{"compound": "CoAl (cobalt aluminide)", "space_group": "Pm-3m", "system": "randomly distributed O interstitials, 2.8 per 100 lattice sites, atoms at rest, averaged over directions", "method": "r²SCAN + Kubo-Greenwood on PBEsol geometries", "remark": "not checked against measurements; the extrapolation to zero broadening is over 20% unsure; the interstitials may not be on their most stable site; another site could change it twofold or more", "residual resistivity [μΩ cm]": 117, "residual resistivity per defect concentration [μΩ cm per % of sites]": 41}
{"compound": "PtSi (platinum silicide)", "space_group": "Pnma", "system": "random distribution of silicon vacancies, 3.0 per 100 lattice sites, or 6% of the Si sites, atoms at rest, averaged over directions", "method": "r²SCAN + Kubo-Greenwood on PBEsol geometries", "remark": "not checked against measurements; the perfect host distorts too; part may come from the host's own distortion", "residual resistivity [μΩ cm]": 41.2, "residual resistivity per defect concentration [μΩ cm per % of sites]": 14}
{"compound": "AlCu", "space_group": "C2/m", "system": "randomly distributed substitutional Al on Cu sites, 12.0 per 100 lattice sites, or 24% of the Cu sites, atoms at rest, averaged over directions", "method": "r²SCAN + Kubo-Greenwood on PBEsol geometries", "remark": "not checked against measurements", "residual resistivity [μΩ cm]": 47.9, "residual resistivity per defect concentration [μΩ cm per % of sites]": 4.0}
{"compound": "Ta", "space_group": "Im-3m", "system": "randomly placed interstitial O atoms, 3.0 per 100 lattice sites, atoms at rest, averaged over directions", "method": "LDA + Kubo-Greenwood on PBEsol geometries", "remark": "not checked against measurements", "residual resistivity [μΩ cm]": 13.8, "residual resistivity per defect concentration [μΩ cm per % of sites]": 4.6}
{"compound": "Rh (rhodium)", "space_group": "Fm-3m", "system": "randomly distributed N interstitials, 5.8 per 100 lattice sites, atoms at rest, averaged over directions", "method": "r²SCAN + Kubo-Greenwood on PBEsol geometries", "remark": "not checked against measurements", "residual resistivity [μΩ cm]": 12.2, "residual resistivity per defect concentration [μΩ cm per % of sites]": 2.1}
{"compound": "RuSi", "space_group": "Pm-3m", "system": "randomly placed Ru vacancies, 11.8 per 100 lattice sites, or 24% of the Ru sites, atoms at rest, averaged over directions", "method": "PBEsol + Kubo-Greenwood", "remark": "not checked against measurements; over 15% unsure, as the sampled cells differ", "residual resistivity [μΩ cm]": 106, "residual resistivity per defect concentration [μΩ cm per % of sites]": 9.0}
{"compound": "Ta2N (ditantalum nitride)", "space_group": "P-3m1", "system": "randomly distributed substitutional O on N sites, 12.1 per 100 lattice sites, or 36% of the N sites, atoms at rest, averaged over directions", "method": "LDA + Kubo-Greenwood on PBEsol geometries", "remark": "not checked against measurements; the extrapolation to zero broadening is over 20% unsure; a cell changed shape, which a film might not allow", "residual resistivity [μΩ cm]": 18.9, "residual resistivity per defect concentration [μΩ cm per % of sites]": 1.6}
{"compound": "Al3Os2", "space_group": "I4/mmm", "system": "random distribution of osmium vacancies, 6.0 per 100 lattice sites, or 15% of the Os sites, atoms at rest, averaged over directions", "method": "r²SCAN + Kubo-Greenwood on PBEsol geometries", "remark": "not checked against measurements; spin-orbit coupling, which is left out, would probably raise it", "residual resistivity [μΩ cm]": 158, "residual resistivity per defect concentration [μΩ cm per % of sites]": 26}
{"compound": "Al3Ir", "space_group": "P63/mmc", "system": "antisite disorder, long-range order parameter 0.75, where 1 is ordered and 0 random, atoms at rest, averaged over directions", "method": "PBEsol + Kubo-Greenwood", "remark": "not checked against measurements; the perfect host distorts too; the lattice partly rebuilt itself on relaxing", "residual resistivity [μΩ cm]": 208}
{"compound": "TiSi (titanium monosilicide)", "space_group": "Pnma", "system": "randomly distributed substitutional Si on Ti sites, 3.1 per 100 lattice sites, or 6% of the Ti sites, atoms at rest, averaged over directions", "method": "r²SCAN + Kubo-Greenwood on PBEsol geometries", "remark": "not checked against measurements; may be somewhat high, as the method gives the perfect crystal a resistivity too; the host has few or slow carriers, so it may be off severalfold", "residual resistivity [μΩ cm]": 138, "residual resistivity per defect concentration [μΩ cm per % of sites]": 44}
{"compound": "LuAl2", "space_group": "Fd-3m", "system": "atomic site-swapping disorder, long-range order parameter 0.01, where 1 is ordered and 0 random, atoms at rest, averaged over directions", "method": "LDA + Kubo-Greenwood on PBEsol geometries", "remark": "not checked against measurements; the lattice partly rebuilt itself on relaxing; a cell changed shape, which a film might not allow", "residual resistivity [μΩ cm]": 123}
{"compound": "W60N15O25 in amorphous form", "system": "melt-quenched, atoms at rest", "method": "PBEsol + Kubo-Greenwood", "remark": "the same calculation in r2SCAN missed its lab check on glasses; its elements have begun to separate, so it may depend on the cell's size; a learned potential made the glass", "residual resistivity [μΩ cm]": 259}